Simulation summary

PET-MAD-S 1.6 (machine-learned potential) gives ordered Cd$_{0.25}$Hg$_{0.75}$S$_{0.25}$Te$_{0.75}$ (R3m, no. 160) a polycrystalline shear modulus in the Voigt-Reuss-Hill approximation of 12.82 GPa, a modulus of elasticity (Hill average) of 34.89 GPa, a single-crystal elastic constant C11 of 63.83 GPa, a single-crystal elastic constant C12 of 33.11 GPa, a single-crystal elastic constant C13 of 28.37 GPa and a single-crystal elastic constant C33 of 69.41 GPa. DFT (PBEsol) predicts that Al$_3$InN$_3$P (Pm, no. 6) has a polycrystalline shear modulus in the Voigt-Reuss-Hill approximation of 68.73 GPa, a modulus of elasticity (Hill average) of 177.4 GPa, a ν$_H$ of 0.291, a theoretical Vickers hardness (H$_v$, empirical model) of 10.38 GPa, a longitudinal wave speed c$_L$ in a polycrystal of 7.566 km/s and a v$_t$ (polycrystal) of 4.109 km/s. DFT (PBEsol) gives LiSc2NbO6 (R3) a polycrystalline shear modulus in the Voigt-Reuss-Hill approximation of 62.28 GPa, a modulus of elasticity (Hill average) of 157.5 GPa, a single-crystal elastic constant C11 of 236.6 GPa, a single-crystal elastic constant C12 of 104.9 GPa and a single-crystal elastic constant C13 of 49.60 GPa. PET-OMat-S (machine-learned potential) gives Ag$_4$Au (I4/m, no. 87) a polycrystalline shear modulus in the Voigt-Reuss-Hill approximation of 22.58 GPa, a modulus of elasticity (Hill average) of 62.81 GPa, a single-crystal elastic constant C11 of 120.4 GPa, a single-crystal elastic constant C12 of 80.20 GPa, a single-crystal elastic constant C13 of 87.40 GPa and a single-crystal elastic constant C33 of 112.0 GPa. PET-OMat-S (machine-learned potential) gives AlY$_2$Si$_3$ (Imm2, no. 44) a polycrystalline shear modulus in the Voigt-Reuss-Hill approximation of 32.72 GPa, a modulus of elasticity (Hill average) of 86.30 GPa, a ν$_H$ of 0.319, a longitudinal wave speed c$_L$ in a polycrystal of 5.506 km/s, a v$_t$ (polycrystal) of 2.841 km/s and a θ$_D$^el of 350.5 K. DFT (PBEsol) gives In3Ga2P4Sb (R3m) a polycrystalline shear modulus in the Voigt-Reuss-Hill approximation of 31.88 GPa, a modulus of elasticity (Hill average) of 81.95 GPa, a single-crystal elastic constant C11 of 110.7 GPa, a single-crystal elastic constant C12 of 39.44 GPa, a single-crystal elastic constant C13 of 35.47 GPa and a single-crystal elastic constant C33 of 131.7 GPa. PET-OMAD-S+D3(BJ) (machine-learned potential) predicts that SrSbAsO$_6$ (P312, no. 149) has a polycrystalline shear modulus in the Voigt-Reuss-Hill approximation of 49.69 GPa, a modulus of elasticity (Hill average) of 129.1 GPa, a single-crystal elastic constant C11 of 247.5 GPa, a single-crystal elastic constant C12 of 113.3 GPa, a single-crystal elastic constant C13 of 58.72 GPa and a single-crystal elastic constant C33 of 112.2 GPa. HSE06 hybrid DFT gives Cu$_2$GeS$_2$Se (Imm2, no. 44) a polycrystalline shear modulus in the Voigt-Reuss-Hill approximation of 32.42 GPa, a modulus of elasticity (Hill average) of 84.16 GPa, a ν$_H$ of 0.298, a longitudinal wave speed c$_L$ in a polycrystal of 4.837 km/s, a v$_t$ (polycrystal) of 2.595 km/s and a θ$_D$^el of 319.4 K. PET-OMAD-S+D3(BJ) (machine-learned potential) gives As$_2$SnSe$_5$ (P1, no. 1) a polycrystalline shear modulus in the Voigt-Reuss-Hill approximation of 10.30 GPa, a modulus of elasticity (Hill average) of 26.30 GPa and a ν$_H$ of 0.276. PET-OMAD-S (machine-learned potential) gives ordered Ge$_{0.4}$Sn$_{0.6}$ (Imma, no. 74) a polycrystalline shear modulus in the Voigt-Reuss-Hill approximation of 21.92 GPa, a modulus of elasticity (Hill average) of 56.91 GPa, a ν$_H$ of 0.298, a theoretical Vickers hardness (H$_v$, empirical model) of 3.310 GPa, a longitudinal wave speed c$_L$ in a polycrystal of 3.691 km/s and a v$_t$ (polycrystal) of 1.980 km/s. MACE-MPA-0 (machine-learned potential) predicts that IrPt3Si8 (Pm-3m) has a polycrystalline shear modulus in the Voigt-Reuss-Hill approximation of 30.55 GPa, a modulus of elasticity (Hill average) of 86.07 GPa, a single-crystal elastic constant C11 of 208.9 GPa, a single-crystal elastic constant C12 of 131.1 GPa, a single-crystal elastic constant C44 of 25.97 GPa and a ν$_H$ of 0.409. PET-OMAD-S (machine-learned potential) gives Sn$_7$InPt$_4$ (P$\bar{4}$3m, no. 215) a polycrystalline shear modulus in the Voigt-Reuss-Hill approximation of 16.58 GPa, a modulus of elasticity (Hill average) of 47.01 GPa, a maximum zone-centre phonon frequency ω$_{max}$ of the modelled cell of 165.6 cm⁻¹, a PtSn$_2$–PtIn$_2$ mixing energy (Fm$\bar{3}$m endmembers as reference) of -8.188 meV/atom, a ν$_H$ of 0.418 and a longitudinal wave speed c$_L$ in a polycrystal of 3.300 km/s. MACE-MPA-0 (machine-learned potential) predicts that Cs3KPb4O6 (R3) has a polycrystalline shear modulus in the Voigt-Reuss-Hill approximation of 9.58 GPa, a modulus of elasticity (Hill average) of 24.53 GPa, a maximum zone-centre phonon frequency ω$_{max}$ of the modelled cell of 551.6 cm⁻¹, a K$_2$Pb$_2$O$_3$–Cs$_2$Pb$_2$O$_3$ mixing energy (I213 endmembers as reference) of 4.262 meV/atom, a ν$_H$ of 0.281 and a longitudinal wave speed c$_L$ in a polycrystal of 2.301 km/s. PET-OMAD-S (machine-learned potential) predicts that Ca$_4$NAsTe (Cmcm, no. 63) has a polycrystalline shear modulus in the Voigt-Reuss-Hill approximation of 37.12 GPa, a modulus of elasticity (Hill average) of 89.78 GPa, a ν$_H$ of 0.209, a longitudinal wave speed c$_L$ in a polycrystal of 5.200 km/s, a v$_t$ (polycrystal) of 3.153 km/s and a θ$_D$^el of 359.9 K. PET-OMat-S+D3(BJ) (machine-learned potential) predicts that Al$_5$In$_2$Sb$_7$ (I$\bar{4}$m2, no. 119) has a polycrystalline shear modulus in the Voigt-Reuss-Hill approximation of 24.68 GPa, a modulus of elasticity (Hill average) of 63.54 GPa, a single-crystal elastic constant C11 of 87.74 GPa, a single-crystal elastic constant C12 of 23.20 GPa, a single-crystal elastic constant C13 of 39.07 GPa and a single-crystal elastic constant C33 of 69.64 GPa. DFT (PBEsol) gives Ga$_2$AlN$_3$ (Imm2, no. 44) a polycrystalline shear modulus in the Voigt-Reuss-Hill approximation of 110.5 GPa, a modulus of elasticity (Hill average) of 278.5 GPa, a ν$_H$ of 0.260, a theoretical Vickers hardness (H$_v$, empirical model) of 16.69 GPa and a longitudinal wave speed c$_L$ in a polycrystal of 8.079 km/s.